compound & space group & case & method & remark & substitution energy [eV] \\
\hline
TiTa$_3$Nb$_2$C$_3$ (titanium tantalum niobium carbide) & P3m1 & molybdenum dopant on a tantalum site (Mo$_\text{Ta}$) (site 1 of 3), 1 in 12 & GGA-PBEsol & - & 0.55 \\
L21 HfAu$_2$In & - & magnesium dopant on an indium site (Mg$_\text{In}$), 1 in 8 & SCAN+rVV10 & doubtful: it includes the strain energy of another functional's geometry & -1.31 \\